aluminum vanadium oxide (Al2VO5) in Cmcm / r2SCAN+U with independent particles and r2SCAN+U's gap / electronic permittivity by independent particles: 4.52 / absorption coefficient at 589 nm: 0.60 per μm / limiting solar efficiency of a film 30 nm thick: 1.3 %
Ba8Y4CuW3O24 in I4/mmm / r2SCAN+U with independent particles and r2SCAN+U's gap / electronic permittivity by independent particles: 4.70 / absorption coefficient at 589 nm: 0.04 per μm / limiting solar efficiency of a film 30 nm thick: 1.17 %
lutetium tungsten oxide (LuWO4) in P2/c / r2SCAN+U with independent particles and r2SCAN+U's gap / electronic permittivity by independent particles: 5.03 / absorption coefficient at 589 nm: 1.44 per μm / limiting solar efficiency of a film 30 nm thick: 1.83 %